DFT results

NiAl2, (100) film, about 13 Å thick ({111} on the underlying cubic axes) by DFT (LDA) (remark: doubtful) → DOS within ~0.2 eV of E_F 0.550 states/eV per atom